Computed values

dinickel silicide (Ni₂Si) in Pmmn by r²SCAN => unscreened intraband plasma energy 4.30 eV, minimum principal-axis bare plasma energy ħω_p,min 2.95 eV, lowest plasmon energy ħω_pl 20.47 eV, plasmonic FOM (−Re ε/Im ε) at 633 nm 0.10, total solar absorptance of an opaque surface 44 %, daylight transmittance of a 10 nm film 26 %; vs lab value: Ni2Si (Pnma): plasma energy = 2.4 eV (optical)
In₂RuMgBa in P4/mmm by r²SCAN => unscreened intraband plasma energy 2.98 eV, lowest plasmon energy ħω_pl 11.02 eV, total solar absorptance of an opaque surface 59 %, daylight transmittance of a 10 nm film 29 %, hyperbolic window width 0.00 eV, average imaginary part of the interband relative permittivity (800–2500 nm) 4.8
Fe₅B₂P in I4/mcm by r²SCAN => unscreened intraband plasma energy 3.66 eV, minimum principal-axis bare plasma energy ħω_p,min 3.39 eV, lowest plasmon energy ħω_pl 23.51 eV, plasmonic FOM (−Re ε/Im ε) at 633 nm 0.10, total solar absorptance of an opaque surface 42 %, daylight transmittance of a 10 nm film 28 %
PtOsNb₆ in Pm3̄ by r²SCAN => unscreened intraband plasma energy 3.81 eV, lowest plasmon energy ħω_pl 22.51 eV, plasmonic FOM (−Re ε/Im ε) at 633 nm 0.21, total solar absorptance of an opaque surface 33 %, daylight transmittance of a 10 nm film 12 %, average imaginary part of the interband relative permittivity (800–2500 nm) 66
Zr2RuCu in P4/mmm by r²SCAN => unscreened intraband plasma energy 5.08 eV, minimum principal-axis bare plasma energy ħω_p,min 4.84 eV, lowest plasmon energy ħω_pl 13.57 eV, plasmonic FOM (−Re ε/Im ε) at 633 nm 0.02, total solar absorptance of an opaque surface 42 %, daylight transmittance of a 10 nm film 24 %
Ga₂ZnAu₂La in P3̄m1 by r²SCAN => unscreened intraband plasma energy 5.04 eV, minimum principal-axis bare plasma energy ħω_p,min 3.94 eV, lowest plasmon energy ħω_pl 12.71 eV, plasmonic FOM (−Re ε/Im ε) at 633 nm 0.08, total solar absorptance of an opaque surface 39 %, daylight transmittance of a 10 nm film 28 %
Mg2RuIrP2 in Ibam by r²SCAN => unscreened intraband plasma energy 3.11 eV, minimum principal-axis bare plasma energy ħω_p,min 2.56 eV, lowest plasmon energy ħω_pl 20.77 eV, total solar absorptance of an opaque surface 55 %, daylight transmittance of a 10 nm film 42 %, hyperbolic window width 0.00 eV
ZnZr₂P in Amm2 by r²SCAN => unscreened intraband plasma energy 3.71 eV, minimum principal-axis bare plasma energy ħω_p,min 3.09 eV, lowest plasmon energy ħω_pl 17.71 eV, total solar absorptance of an opaque surface 50 %, daylight transmittance of a 10 nm film 32 %, hyperbolic window width 0.00 eV
Zr4TiSiSb2 in I4/mcm by r²SCAN => unscreened intraband plasma energy 2.43 eV, minimum principal-axis bare plasma energy ħω_p,min 1.98 eV, lowest plasmon energy ħω_pl 17.67 eV, total solar absorptance of an opaque surface 47 %, daylight transmittance of a 10 nm film 33 %, hyperbolic window width 0.00 eV
Ga₂Ti₅As in Amm2 by r²SCAN => unscreened intraband plasma energy 2.00 eV, minimum principal-axis bare plasma energy ħω_p,min 1.35 eV, lowest plasmon energy ħω_pl 17.92 eV, plasmonic FOM (−Re ε/Im ε) at 633 nm 0.04, total solar absorptance of an opaque surface 45 %, daylight transmittance of a 10 nm film 25 %
Al₆Ca in P4/nbm by r²SCAN => unscreened intraband plasma energy 5.07 eV, minimum principal-axis bare plasma energy ħω_p,min 3.07 eV, lowest plasmon energy ħω_pl 13.97 eV, plasmonic FOM (−Re ε/Im ε) at 633 nm 0.10, total solar absorptance of an opaque surface 29 %, daylight transmittance of a 10 nm film 11 %
Ru₃MgB₄ in Cmcm by r²SCAN => unscreened intraband plasma energy 3.38 eV, minimum principal-axis bare plasma energy ħω_p,min 1.77 eV, lowest plasmon energy ħω_pl 23.78 eV, total solar absorptance of an opaque surface 52 %, daylight transmittance of a 10 nm film 23 %, hyperbolic window width 0.15 eV
La2MgRh4Si3 in P-4m2 by r²SCAN => unscreened intraband plasma energy 3.70 eV, minimum principal-axis bare plasma energy ħω_p,min 3.01 eV, lowest plasmon energy ħω_pl 15.01 eV, total solar absorptance of an opaque surface 44 %, daylight transmittance of a 10 nm film 28 %, hyperbolic window width 0.00 eV
Ti₃GeC in Pnma by r²SCAN => unscreened intraband plasma energy 3.26 eV, minimum principal-axis bare plasma energy ħω_p,min 1.61 eV, lowest plasmon energy ħω_pl 19.08 eV, total solar absorptance of an opaque surface 49 %, daylight transmittance of a 10 nm film 27 %, hyperbolic window width 0.00 eV
Ca3Ni4Si4 in Immm by r²SCAN => unscreened intraband plasma energy 3.97 eV, minimum principal-axis bare plasma energy ħω_p,min 2.66 eV, lowest plasmon energy ħω_pl 15.04 eV, plasmonic FOM (−Re ε/Im ε) at 633 nm 0.50, total solar absorptance of an opaque surface 39 %, daylight transmittance of a 10 nm film 40 %
Bi₂Rh₂Ca in P2₁/m by r²SCAN => unscreened intraband plasma energy 3.53 eV, minimum principal-axis bare plasma energy ħω_p,min 2.26 eV, lowest plasmon energy ħω_pl 12.15 eV, plasmonic FOM (−Re ε/Im ε) at 633 nm 0.38, total solar absorptance of an opaque surface 42 %, daylight transmittance of a 10 nm film 38 %
Al₄Mo₂Yb in I4/mmm by r²SCAN => unscreened intraband plasma energy 3.08 eV, minimum principal-axis bare plasma energy ħω_p,min 2.92 eV, lowest plasmon energy ħω_pl 17.54 eV, total solar absorptance of an opaque surface 47 %, daylight transmittance of a 10 nm film 27 %, hyperbolic window width 0.00 eV
Ni₉Co₇ in Pm3̄m by r²SCAN => unscreened intraband plasma energy 7.04 eV, plasmonic FOM (−Re ε/Im ε) at 633 nm 0.36, total solar absorptance of an opaque surface 27 %, daylight transmittance of a 10 nm film 23 %, average imaginary part of the interband relative permittivity (800–2500 nm) 26
NbBi₂CaO₈ in Cmmm by r²SCAN => unscreened intraband plasma energy 2.51 eV, minimum principal-axis bare plasma energy ħω_p,min 1.17 eV, lowest plasmon energy ħω_pl 1.35 eV, interband threshold energy Eib 0.67 eV, width of the transparent window on the high-energy side of the plasmon 0.72 eV, total solar absorptance of an opaque surface 77 %
Ru₃Sc₄Si in P4/mmm by r²SCAN => unscreened intraband plasma energy 5.49 eV, minimum principal-axis bare plasma energy ħω_p,min 3.44 eV, lowest plasmon energy ħω_pl 12.53 eV, plasmonic FOM (−Re ε/Im ε) at 633 nm 0.02, total solar absorptance of an opaque surface 43 %, daylight transmittance of a 10 nm film 29 %
Ga₂Pd₈S in C2/m by r²SCAN => unscreened intraband plasma energy 3.52 eV, minimum principal-axis bare plasma energy ħω_p,min 2.66 eV, total solar absorptance of an opaque surface 43 %, daylight transmittance of a 10 nm film 25 %, hyperbolic window width 0.00 eV, average imaginary part of the interband relative permittivity (800–2500 nm) 35
Tm3PbC in Pm-3m by r²SCAN => unscreened intraband plasma energy 3.54 eV, lowest plasmon energy ħω_pl 8.35 eV, total solar absorptance of an opaque surface 55 %, daylight transmittance of a 10 nm film 27 %, average imaginary part of the interband relative permittivity (800–2500 nm) 10
Sn₄Au₄Sc₃ in Immm by r²SCAN => unscreened intraband plasma energy 2.88 eV, minimum principal-axis bare plasma energy ħω_p,min 2.19 eV, lowest plasmon energy ħω_pl 12.77 eV, total solar absorptance of an opaque surface 44 %, daylight transmittance of a 10 nm film 18 %, hyperbolic window width 0.00 eV
Zn₄Co in I4/m by r²SCAN => unscreened intraband plasma energy 5.30 eV, minimum principal-axis bare plasma energy ħω_p,min 5.20 eV, lowest plasmon energy ħω_pl 13.45 eV, plasmonic FOM (−Re ε/Im ε) at 633 nm 0.02, total solar absorptance of an opaque surface 38 %, daylight transmittance of a 10 nm film 15 %
Zn₈RuMg₃ in P3m1 by r²SCAN => unscreened intraband plasma energy 2.44 eV, minimum principal-axis bare plasma energy ħω_p,min 2.07 eV, lowest plasmon energy ħω_pl 13.26 eV, plasmonic FOM (−Re ε/Im ε) at 633 nm 0.00, total solar absorptance of an opaque surface 36 %, daylight transmittance of a 10 nm film 12 %
Ba5Al5Sn in P-6m2 by r²SCAN => unscreened intraband plasma energy 2.26 eV, minimum principal-axis bare plasma energy ħω_p,min 2.05 eV, lowest plasmon energy ħω_pl 10.07 eV, total solar absorptance of an opaque surface 49 %, daylight transmittance of a 10 nm film 28 %, hyperbolic window width 0.00 eV
GaInZn in C2/m by r²SCAN => unscreened intraband plasma energy 7.73 eV, minimum principal-axis bare plasma energy ħω_p,min 6.60 eV, lowest plasmon energy ħω_pl 12.12 eV, plasmonic FOM (−Re ε/Im ε) at 633 nm 1.3, total solar absorptance of an opaque surface 16 %, daylight transmittance of a 10 nm film 10 %
Ga₆Ni₅ in Immm by r²SCAN => unscreened intraband plasma energy 4.87 eV, minimum principal-axis bare plasma energy ħω_p,min 4.14 eV, lowest plasmon energy ħω_pl 15.70 eV, plasmonic FOM (−Re ε/Im ε) at 633 nm 0.04, total solar absorptance of an opaque surface 39 %, daylight transmittance of a 10 nm film 32 %
SnAu₂Mg₃ in P4/mmm by r²SCAN => unscreened intraband plasma energy 8.49 eV, minimum principal-axis bare plasma energy ħω_p,min 7.19 eV, lowest plasmon energy ħω_pl 10.24 eV, plasmonic FOM (−Re ε/Im ε) at 633 nm 2.3, total solar absorptance of an opaque surface 15 %, daylight transmittance of a 10 nm film 25 %
TiCu₃S₄ in P4̄3m by r²SCAN => unscreened intraband plasma energy 1.49 eV, lowest plasmon energy ħω_pl 19.09 eV, total solar absorptance of an opaque surface 65 %, daylight transmittance of a 10 nm film 42 %, average imaginary part of the interband relative permittivity (800–2500 nm) 8.0
TaHfTe₄ in C2/m by r2SCAN+rVV10 => unscreened intraband plasma energy 3.59 eV, minimum principal-axis bare plasma energy ħω_p,min 1.36 eV, lowest plasmon energy ħω_pl 18.01 eV, total solar absorptance of an opaque surface 57 %, daylight transmittance of a 10 nm film 55 %, hyperbolic window width 0.29 eV
PdTi₂Hf in P4mm by r²SCAN => unscreened intraband plasma energy 4.02 eV, minimum principal-axis bare plasma energy ħω_p,min 2.77 eV, lowest plasmon energy ħω_pl 13.38 eV, plasmonic FOM (−Re ε/Im ε) at 633 nm 0.41, total solar absorptance of an opaque surface 38 %, daylight transmittance of a 10 nm film 27 %